Simulation summary

Al1 Na1 O1 Se1 in Pmc21; r2SCAN with spin–orbit coupling; spin-orbit-induced spin splitting in the valence band: 8 meV; conduction-band spin splitting: 0.00 meV
Ni3 Si5 Tb2 in Ibam; r2SCAN; 5d-projected local density of states at the Fermi level per eV per terbium atom: 0.28; 3d-projected local density of states at the Fermi level per eV per nickel atom: 0.25; 3p-projected local density of states at the Fermi level per eV per silicon atom: 0.16